DFT results

We ran DFT (PBEsol) on cubic AlCoRuTa (F-43m, cubic) and found that its density ρ is 11.17 g cm⁻³, its average distance from each atom to its closest neighbor is 2.609 Å, its cell length a is 6.025 Å and its mean Ta–neighbor distance (8 nearest neighbors) is 2.609 Å.
When hexagonal PtAgB (P-6m2, hexagonal) (2/2 SL) is calculated with PET-OMat-S (machine-learned potential), the E_f is 0.28 eV/atom.